Compound	Space group	Case	Theory	Remark	Result	lab value
Tl2ReO3F3	P3m1	-	r2SCAN+rVV10	-	highest vibration at Γ, without the longitudinal shift 961 cm⁻¹; strongest Raman line between 120 and 400 cm⁻¹ 376 cm⁻¹; scattering efficiency of the strongest Raman line between 120 and 400 cm⁻¹ 427.3 10⁻⁹ per cm and steradian; share of the strongest Raman line between 120 and 400 cm⁻¹ in the spectrum's area 26 %; scattering efficiency of all the Raman lines between 120 and 400 cm⁻¹, longitudinal ones aside 505.2 10⁻⁹ per cm and steradian	-
LiBiI4	P2/m, No. 10	-	r2SCAN, of the electrons alone, at long wavelengths	-	birefringence 0.356; refractive index 2.300	-
HfW3O8	P3m1, No. 156	temperature: 300, grain: 50, mass of: Hf, mass: 47.9	Boltzmann equation in r2SCAN+U, with Hf's mass set to 47.9	-	mean lattice thermal conductivity at 300 K by the Boltzmann equation in r2SCAN+U, with one element's mass changed 18.38 W/(m K); lattice thermal conductivity in its best direction at 300 K by the Boltzmann equation in r2SCAN+U, with one element's mass changed 20.72 W/(m K); lattice thermal conductivity in its worst direction at 300 K by the Boltzmann equation in r2SCAN+U, with one element's mass changed 13.71 W/(m K); ratio of the best direction's lattice thermal conductivity to the worst's at 300 K by the Boltzmann equation in r2SCAN+U, with one element's mass changed 1.51; mean lattice thermal conductivity with one isotope of each element at 300 K by the Boltzmann equation in r2SCAN+U, with one element's mass changed 18.52 W/(m K); mean width of the phonons, as a share of their frequency, at 300 K by the Boltzmann equation in r2SCAN+U, with one element's mass changed 0.87 %	-
Be2GeSiN4	Pc	-	r2SCAN	-	volume 9 Å³ per atom	-
Li3SnSb3Te7	R3, No. 146	-	r2SCAN	-	shear modulus 18 GPa; Young's modulus 45 GPa	-
GaAl3O6	R3, No. 146	-	HSE06	-	formation energy -2.8 eV per atom	-
CaGeSe2	Pm, No. 6	-	the Wannier-Mott model (on r2SCAN's masses and permittivity)	by the Wannier-Mott model	calculated binding energy of the exciton that the optical gap counts 0.02 eV	-
Mn2Al3	P4_132, No. 213	-	r2SCAN	-	formation energy -0.2 eV per atom	Mn2Al3 (phase not stated): formation enthalpy = -15.3 kcal/mol (298 K)
In2AlO2	P-3m1, No. 164	-	r2SCAN	-	ratio of the second-greatest to the greatest of the three principal plasma energies 1; share of sunlight that a flat surface absorbs 28 %; transmittance of daylight through a film 10 nm thick 66 %; plasmonic quality −ε1/ε2 at 633 nm 6.76; reflectance at 633 nm 66 %; contrast of the reflectance between polarisations at 633 nm 87 points	-
BiSb3Te6	C2/m, No. 12	-	phonons at Γ and the response to a field (r2SCAN+rVV10)	-	static permittivity, as AMSET was given it 118.1; polar phonon's effective energy 17 meV	-
Cu2CdGeTe2Se2	C2, No. 5	-	HSE06+D3	-	calculated band gap 0.9 eV	-
Au3InO6	C2/m	-	HSE06	-	calculated least direct gap 2.42 eV	-